Calculations on TaCl5 adsorbed on a full inhibitor layer of (dimethylamino)trimethylsilane (bound by SiMe3(NMe2) + H* → SiC3H9* + C2H7N; 2.8 per nm²) on a-SiO2 with a surface OH coverage of 4.1 per nm² (surface cell area 1.45 nm²) with rev-vdW-DF2//r2SCAN+rVV10 (remark: not checked against measurements; one patch of a glass that a learned potential made; the slab has a lower form) yield a molecular adsorption energy (negative if bound) of -0.48 eV.